Computed values

- Na4CuCl5 (P3m1): r2SCAN V/N 22 Å³ per atom